Simulation summary

We ran r2SCAN+rVV10 on HgPdF4 (I4/mcm) and found that its average volume per atom is 14 A^3/atom.

We ran r2SCAN+U on Bi2Ni6O11 (P-1) and found that its formation enthalpy is -1.1 eV/atom.